Computed values

[r²SCAN+rVV10] slab model of the tetragonal HfO2 (101) surface (P42/nmc, free-standing, 5 cation layers), top and bottom surfaces each with 3 HCl added per 45 Å², Miller indices of the 3.6 × 3.6 × 5.2 Å cell (remark: not checked against measurements; it may have no barrier to the lower form; only metastable): avg. bond length (cation layer no. 1 from the surface, top/bottom avg.) = 2.147 Å, avg. bond length (cation layer no. 2 from the surface, top/bottom avg.) = 2.124 Å, avg. bond length (cation layer no. 3 from the surface, top/bottom avg.) = 2.136 Å
[r²SCAN+rVV10] a free-standing (010) film of 2 cation layers cut from non-polar orthorhombic (Pbcn) Hf0.5Zr0.5O2, indexed on a 4.9 × 5.7 × 5.2 Å cell, Hf and Zr in alternate planes, bare (remark: not checked against measurements; it may have no barrier to the lower form; only metastable): mean nearest-neighbor cation–anion distance in cation layer 1 from the face with higher E_vac = 2.033 Å, mean nearest-neighbor cation–anion distance in cation layer 2 from the face with higher E_vac = 2.030 Å